{"compound": "Ni(C6H5O)(H2O)5⁺ (aq)", "system": "octahedral, triplet, ligand bound by 1 phenolic O; ligand, in any protonation state: phenolate", "method": "B3LYP-D4/C-PCM with 12 explicit outer waters", "mean bond length from Ni to the ligand's phenolic O [Å]": 2.081, "mean bond length from Ni to water [Å]": 2.105, "number of hydrogen bonds donated to the outer waters": 8, "number of hydrogen bonds accepted from the outer waters": 5}